DFT results

When the reaction AlH3Cl* → AlH3* + Cl* on Al/Ni-terminated NiAl(110) is calculated with harmonic transition-state theory on optB88-vdW//rev-vdW-DF2 (remark: the same calculation in rev-vdW-DF2 missed its lab check on barriers; no saddle was found on the path), the log10 of the forward rate constant in s⁻¹ at 200 °C is 7.2, the log10 of the forward rate constant in s⁻¹ at 300 °C is 8.3 and the log10 of the forward rate constant in s⁻¹ at 400 °C is 9.1.
We ran PBE0-D3(BJ)//ωB97X-D3(BJ) on gaseous Si(nPr)Cl3 (name: trichloro(propyl)silane) (remark: not checked against measurements) and found that its vertical ionization potential is 10.62 eV, its adiabatic ionization potential is 9.84 eV and its VDE (anion) is 2.54 eV.
When cleavage of chlorine from surface-bound SiClCH₂CHCH₂, with SiCH₂CHCH₂ and Cl both staying adsorbed, on CoSi₂(111) terminated by silicon is calculated with harmonic transition-state theory on optB88-vdW//rev-vdW-DF2 (remark: the same calculation in rev-vdW-DF2 missed its lab check on barriers; the saddle has no imaginary mode on a rigid slab), the log10 of the forward rate constant in s⁻¹ at 200 °C is 4.2, the log10 of the forward rate constant in s⁻¹ at 300 °C is 5.8, the log10 of the forward rate constant in s⁻¹ at 400 °C is 7.0 and the lg(k_rev/s⁻¹) at 300 °C, site-normalised, unit coverages is 6.8.
When the OH/MoSi₂(110) adlayer (tetragonal, Mo/Si-terminated substrate) (1.25 nm² of surface per periodic cell) is calculated with rev-vdW-DF2 (remark: at best metastable in rev-vdW-DF2; lies above a mixture of thinner and denser layers in rev-vdW-DF2), the φ (coverage 12.0 nm⁻²) is 4.92 eV and the average net Bader charge on each adsorbate at 12.0 nm^-2 is -0.71 e.